formula; symmetry; functional; density of states at the Fermi level [per eV per atom]
CaBiCr2O8; F222; r²SCAN+U; 0.14
V3CrFe2; Cmmm; DFT (r2SCAN); 0.70
BaLaMg6; Amm2; DFT (r2SCAN); 1.07
CuPt2Se4; Fd-3m; DFT (r2SCAN); 0.58
CePtGa; Pnma; DFT (r2SCAN); 0.98
Ti6ZnAl3; P21/m; DFT (r2SCAN); 0.42
Ba3In3Al2; Cmcm; DFT (r2SCAN); 0.41
In6AsO12; R-3; DFT (r2SCAN); 0.47